Simulation summary

ScAg<sub>4</sub> [I4/m, no. 87] was studied in MS0, where its density of states within about 0.4 eV of the Fermi level equals 0.305 states/eV per atom.
CaNbO<sub>3</sub> [I4/mcm, no. 140] was studied in r2SCAN+rVV10, where its density of states within about 0.4 eV of the Fermi level equals 0.308 states/eV per atom.
ordered MoOI<sub>3.5</sub>Br<sub>0.5</sub> [P1, no. 1] was studied in DFT (LDA), where its density of states within about 0.4 eV of the Fermi level equals 0.594 states/eV per atom.
Within DFT (LDA), ordered Ta<sub>5</sub>Si<sub>0.5</sub>Ge<sub>0.5</sub> [C2/m, no. 12] is found to have a density of states within about 0.4 eV of the Fermi level of 0.821 states/eV per atom.
Within r2SCAN-L, Pt5Sn [C2/m] is found to have a density of states within about 0.4 eV of the Fermi level of 0.805 states/eV per atom.
Ca3NbSn2O9 [P-3m1] was studied in AM05, where its density of states within about 0.4 eV of the Fermi level equals 0.284 states/eV per atom.
TiTaSe [P4/nmm, no. 129] was studied in DFT (LDA), where its density of states within about 0.4 eV of the Fermi level equals 0.624 states/eV per atom.
Zr<sub>2</sub>TiVAs<sub>2</sub> [Immm, no. 71] was studied in r2SCAN+D3(BJ)-ATM, where its density of states within about 0.4 eV of the Fermi level equals 0.463 states/eV per atom.